First-principles data

## clean (100) facet of the cubic polymorph of TaN (distorted structure), N atom (in C6H18N3Sn; bonded to 2 C and Sn, and to Ta of the surface; one of 2 alike) of reacted Sn(NMe2)4 (split into C6H18N3Sn (on Ta) and C2H6N (on Ta)), coverage 0.65 × 10¹⁴ cm⁻²
r2SCAN ΔSCF on r2SCAN+rVV10 geometries results
remark: not checked against measurements; the thin slab distorts; the surface is metastable, as it has a lower form; the slab is probably too thin, so it may be 0.4 eV off; other products may be lower
Fermi-referenced nitrogen 1s binding energy plus the adsorbate-free surface's work function, minus the 1s binding energy of nitrogen bonded to 2 C and Sn in gaseous Sn(NMe2)4: -0.89 eV
ΔE_B(N 1s), initial-state part (vs. N bound to 2 C and Sn in gas-phase Sn(NMe2)4, adsorbate-free surface WF added): 1.13 eV
final-state (screening) part of the N 1s shift (relative to N bonded to 2 C and Sn in gaseous Sn(NMe2)4, after adding the adsorbate-free surface's work function): -2.02 eV

## NH-terminated TiN(111) (1 ML of NH on the sites of the next N layer), surface Ti atom (bonded to 5 N, and to N of the adsorbate; 1.1 Å below the adsorbate-free surface's top heavy atom; one of 2 alike) beside adsorbed atomic N, coverage 1.08 × 10¹⁴ cm⁻²
r2SCAN ΔSCF on r2SCAN+rVV10 geometries results
remark: its lab check passed, but had no case like this; an idealized termination; its calibration, in a metal, may not carry over; a bond of the surface opens
Ti 2p3/2 binding energy (referenced to the Fermi level, calibrated to one measured line): 454.77 eV

## clean Rh(111) surface after uptake of 16.1 Br atoms/nm², 0.75 nm² surface cell
r2SCAN+rVV10 results
remark: a rebuilt layer, which a real surface needn't reach; from a provisional projection; r2SCAN+rVV10's magnetism here may be an artefact
mean ICOHP per Br-Rh bond, added Br with 1 Rh neighbors: -2.84 eV
mean ICOBI per Br–Rh bond, added Br with 1 Rh neighbors: 0.59

## monoclinic hafnium dioxide [P21/c], Nb–Y defect pair (NbHf–YHf), charge -1, spin 1/2, about C1 symmetry, nucleus: Hf with 7 O at 2.01 to 2.28 Å, 3.4 Å from the atom with the most spin
HSE results
net spin within the atom's Voronoi cell: 0.005 electrons
N_d↑ − N_d↓ in the atom's PAW sphere: 0.005 electrons

## the transition state of the gas-phase abstraction Al(CH3CH(CH3)O)(CH3)2 + Br → Al(CH3CH(CH3)O)(CH2)(CH3) + HBr, doublet path
ωB97X-D3(BJ) results
length of the breaking C–H bond: 2.17 angstrom
Mayer bond order (MBO) of the C–H bond being broken: 0.08
r_Br–H (forming bond): 1.44 angstrom
MBO of the forming Br–H bond: 0.88

## hafnium orthosilicate [I41/amd], F–P defect pair (FO–PSi), ground-state structure at each charge state q
HSE results
remark: not checked against measurements
Ω_rel for q = -4 with E_F at the valence-band maximum: 17.8 Å³
defect relaxation volume in charge state -4 at E_F = E_CBM: 2.0 Å³
slope of defect formation energy vs. (001) biaxial tensile strain, charge state -4, Fermi level at VBM: -228 meV/%
dE_f/dε for uniaxial stress ∥ [100] (ε > 0 in tension, q = -4, E_F = E_VBM, min. over orientations): -141 meV/%
max. dE_f/dε over orientations (uniaxial stress ∥ [100], tensile ε > 0, q = -4, E_F = E_VBM): -76 meV/%

## the reaction C2H5* → C2H4* + H* on Si/Ti-terminated C54-TiSi2(131) (axes a < b < c)
harmonic transition-state theory on optB88-vdW//rev-vdW-DF2 results
remark: the same calculation in rev-vdW-DF2 missed its lab check on barriers
log10 k_f(200 °C) in s⁻¹: 8.0
log10 k_f(300 °C) in s⁻¹: 8.9
log10 k_f(400 °C) in s⁻¹: 9.7
log10(k_rev/s⁻¹) at 300 °C, per site at unit coverages: 10.0

## diamond cubic Si [Fd-3m], In on Si's site next to Pt on Si's site, net spin 0 μB at charge +1 and 1 μB at charge 0
r²SCAN results
remark: such barriers missed their lab check, and real ones can be far lower
ΔE_b for e⁻ capture (Marcus), initial charge state +1: 0.44 eV
classical barrier for hole capture at charge state 0 (configuration-coordinate diagram): 0.11 eV
Marcus barrier height for hole trapping at the defect with charge 0: 0.08 eV